formula & space group & case & method & remark & result \\
\hline
hexagonal NbSe$_2$ & P-6m2, no. 187 & Sr$_{\mathrm{Nb}}$ (site 1 of 3), 1/12 substitution & rVV10 & - & mean distance from the doped site to its 6 nearest neighbours 3.153 Å; change in volume per atom 5.010 % \\
1T-TaS$_2$ & P-3m1, no. 164 & Mo$_{\mathrm{Ta}}$, 1/9 substitution & r²SCAN+D3(BJ) & doubtful: a reported test of magnetic order or of stability may not show what is said of it & mean distance from the doped site to its 6 nearest neighbours 2.497 Å \\
triclinic MgS$_2$O$_7$ & P-1, no. 2 & Sb$_{\mathrm{Mg}}$ (site 1 of 2), with 25% antimony & DFT-HSE06 & - & mean distance from the doped site to its 6 nearest neighbours 2.554 Å; change in volume per atom 5.791 % \\
Cr$_2$GaC MAX phase & P6$_3$/mmc, no. 194 & O$_{\mathrm{C}}$, 1/8 substitution & DFT-r2SCAN & doubtful: the cells may be in different spin or electronic states, so their differences needn't come from the stated change & mean distance from the doped site to its 6 nearest neighbours 2.065 Å; change in volume per atom 6.624 % \\
rhombohedral CdSbO$_3$ & R3, no. 146 & In$_{\mathrm{Cd}}$ (site 1 of 2), 1/8 substitution & DFT-PBEsol & - & mean distance from the doped site to its 6 nearest neighbours 2.181 Å; change in volume per atom -0.039 % \\
trigonal Sn$_2$As$_2$Te$_5$ & P-3m1, no. 164 & P$_{\mathrm{As}}$, with 7.14% phosphorus & r²SCAN+rVV10 & - & mean distance from the doped site to its 6 nearest neighbours 2.900 Å \\
cubic CuSbF$_6$ & Fm-3m, no. 225 & Nb$_{\mathrm{Sb}}$, 1/4 substitution & DFT-r2SCAN & - & mean distance from the doped site to its 6 nearest neighbours 1.921 Å \\
cubic MgTl$_2$CoF$_6$ & Fm-3m, no. 225 & Ga$_{\mathrm{Co}}$, 1/4 substitution & DFT-r2SCAN & doubtful: two programs disagree under PBEsol & mean distance from the doped site to its 6 nearest neighbours 1.922 Å \\
rhombohedral Mg$_4$Zn$_3$O$_7$ & R-3m, no. 166 & Au$_{\mathrm{Zn}}$ (site 2 of 2), with 16.7% gold & DFT-PBEsol & doubtful: the result may have an error that comes from the set-up or the analysis & mean distance from the doped site to its 6 nearest neighbours 2.657 Å \\
cubic CaSiO$_3$ perovskite & - & Pd$_{\mathrm{Si}}$, with 7.14% palladium & DFT-HSE06 & doubtful: the cells may differ in a second way, such as a distortion that only some of them made, so their differences needn't come from the stated change & mean distance from the doped site to its 6 nearest neighbours 1.932 Å \\
rock-salt SnTe & Fm-3m & Zr substituting for Sn, 1 in 16 & DFT-r2SCAN & doubtful: the run may have ended in a false, metastable or unconverged electronic or spin state & mean distance from the doped site to its 6 nearest neighbours 3.011 Å \\
rhombohedral CsYIn$_2$Cl$_6$ & R3, no. 146 & Zn$_{\mathrm{In}}$ (site 2 of 2), 1/6 substitution & DFT-PBEsol & - & mean distance from the doped site to its 6 nearest neighbours 2.993 Å; change in volume per atom -4.833 % \\
hexagonal Ti$_4$ZnN$_3$ & P6$_3$/mmc, no. 194 & Bi$_{\mathrm{Ti}}$ (6-fold site), with 12.5% bismuth & DFT-r2SCAN & - & mean distance from the doped site to its 6 nearest neighbours 2.909 Å; change in volume per atom 12.54 % \\
rhombohedral Bi & R-3m & Nb substituting for Bi, 1 in 32 & DFT-r2SCAN & - & mean distance from the doped site to its 6 nearest neighbours 3.000 Å; change in volume per atom -3.956 % \\
thortveitite-type In$_2$Ge$_2$O$_7$ & C2/m, no. 12 & Co$_{\mathrm{In}}$, 1/6 substitution & DFT-PBEsol & doubtful: the run may have ended in a false, metastable or unconverged electronic or spin state & mean distance from the doped site to its 6 nearest neighbours 2.021 Å; change in volume per atom -2.701 % \\
Ba5Co5O14 & P-3m1 & Hf substituting for Ba (6-fold site), 1 in 5 & DFT-r2SCAN & - & mean distance from the doped site to its 6 nearest neighbours 2.134 Å; change in volume per atom -7.200 % \\
SrMnF5 & C2/c & Cd substituting for Mn, 1 in 4 & DFT-r2SCAN & not the ground state & mean distance from the doped site to its 6 nearest neighbours 2.226 Å; change in volume per atom -7.665 % \\
rhombohedral Zr$_3$V$_2$C$_5$ & R-3m, no. 166 & Hf$_{\mathrm{Zr}}$ (site 2 of 2), 1/12 substitution & DFT-r2SCAN & - & mean distance from the doped site to its 6 nearest neighbours 2.293 Å \\
rock-salt ScSe & Fm-3m, no. 225 & Mo$_{\mathrm{Sc}}$, 1/16 substitution & DFT-r2SCAN & doubtful: the result may have an error that comes from the set-up or the analysis & mean distance from the doped site to its 6 nearest neighbours 2.692 Å \\
rhombohedral KAg$_2$AlF$_6$ & R-3, no. 148 & Pb$_{\mathrm{Al}}$, 1/4 substitution & DFT-r2SCAN & - & mean distance from the doped site to its 6 nearest neighbours 2.420 Å \\
VWN2 & P3m1 & Ni substituting for V (site 3 of 3), 1 in 12 & DFT-r2SCAN & doubtful: the result may have an error that comes from the set-up or the analysis & mean distance from the doped site to its 6 nearest neighbours 2.181 Å \\
rock-salt SnSe & - & Hf$_{\mathrm{Sn}}$, with 12.5% hafnium & DFT-r2SCAN & - & mean distance from the doped site to its 6 nearest neighbours 2.712 Å; change in volume per atom 3.764 % \\